Calculations on a defect pair of a Si atom occupying a Hf lattice site and an interstitial H atom (Si_{Hf}–H_{i}) in HZO (HfZrO4) in Pc, no. 7 (polar orthorhombic phase, Hf and Zr in alternate (001) planes, charge 0, spin 1/2, about C1 symmetry, nucleus: Zr with 7 O at 2.09 to 2.31 Å, 3.3 Å from the atom with the most spin) with DD-PBE0 on HSE06 geometries (remark: this charge is never the stable one) yield a ⁹¹Zr nuclear quadrupole coupling constant (NQCC) of 18.8 MHz and a spin density integrated over the atom's Voronoi cell of 0.005 electrons. Calculations on an interstitial Cd atom (Cd_{i}) in trigonal diniobium nitride (Nb2N) in P-31m, no. 162 with r²SCAN (remark: not checked against measurements) yield a heat of solution of Cd from bulk cadmium of 7.32 eV. Calculations on the V_O + 2H defect close to the interface of Al2O3 on In0.5Ga0.5As(001) with cation termination (0.1 Å into the In0.5Ga0.5As from interface 1, the upper cation-terminated (001) face of In0.5Ga0.5As against Al2O3) with HISS (remark: one site in one model; a metastable level in HSE06; the passivant doesn't stay bonded at the defect; the same calculation in HSE06 missed its lab check) yield a (+4/+3) charge transition level above the VBM of In0.5Ga0.5As of 0.44 eV. Calculations on perovskite-type BaTiO3 in which lanthanum replaces 3 of the barium atoms and aluminum replaces 3 of the titanium atoms in 8 formula units (one quasi-random cell, stress-free, space group Cm, pseudocubic axes a ≤ b ≤ c) with PBEsol on r2SCAN+rVV10 geometries (remark: not checked against measurements) yield a mean Ba Born charge Z* parallel to a of 2.92 e, an average Ba Born charge Z* parallel to b of 2.85 e, an avg. Ba Born effective charge (BEC, cc component) of 2.85 e, a mean La Born charge Z* parallel to a of 4.13 e, an average La Born charge Z* parallel to b of 4.37 e and an avg. La Born effective charge (BEC, cc component) of 4.37 e. With PBEsol on HSE06 geometries, we obtain for a Ti atom occupying a Hf lattice site (Ti_{Hf}) in o-hafnium oxide in Pca21, no. 29 (charge +2, spin 1, about C1 symmetry, nucleus: Hf with 7 O at 2.10 to 2.22 Å, 3.26 Å from the atom with the most spin) (remark: hardly checked against measurements for such a metal; a lower, rearranged state exists; the electron may be partly the host's own; the isotropic part lacks core polarization) an isotropic hyperfine coupling constant of ¹⁷⁷Hf of -6.01 MHz and a ¹⁷⁷Hf anisotropic hyperfine parameter b (A∥ = a + 2b) of -0.26 MHz. Calculations on In-P bond breaking by HF(aq) in InP modeled as an In(OH)2(H2O)-PH2 cluster (1 further explicit water, etchant at 1 mol/L, a path on which the metal first binds the new group) with DLPNO-CCSD(T)/CBS//B3LYP-D4 plus ωB97M-V/SMD solvation (remark: this method missed its lab check; includes the metal's uptake of water; the metal may hold too few waters) yield a G(reactant complex) − G(separated reactants) at 25 °C of -3.8 kJ/mol, a Gibbs free energy of the first transition state (H transfer) relative to the separated reactants at 25 °C of 74.0 kJ/mol, a free energy of the first intermediate with respect to the isolated reactants, bond intact and no new non-aqua group on the metal, 25 °C of 36.0 kJ/mol, a G_rel(TS2) at 25 °C (In–F bond making, isolated reactants = 0) of 64.1 kJ/mol, a ΔG of the second intermediate vs. separated reactants (bond intact, new ligand other than H2O on the metal, 25 °C) of 11.7 kJ/mol and a Gibbs free energy of TS3 (In-P bond cleavage) relative to the separated reactants at 25 °C of 11.7 kJ/mol. Calculations on gaseous ScEt2(NH2) (name: amidodiethylscandium) with binary-encounter-Bethe (BEB) theory on Hartree-Fock orbitals with an ωB97M-V threshold (remark: not checked against measurements) yield an ionization rate constant Kiz for Maxwellian electrons at Te = 2 eV of 7.7e-16 m³/s, an ionization rate constant Kiz for Maxwellian electrons at Te = 3 eV of 5e-15 m³/s, an ionization rate constant Kiz for Maxwellian electrons at Te = 5 eV of 2.8e-14 m³/s and an ionization rate constant Kiz for Maxwellian electrons at Te = 10 eV of 1.3e-13 m³/s. With r²SCAN, we obtain for zinc blende Zn0.67Mg0.33O with Ca on 16.7% of the cation sites (stress-free, one quasi-random Zn24Mg16Ca8O48 cell) (remark: not checked against measurements) a total energy difference with respect to the wurtzite phase of 42.9 meV per formula unit.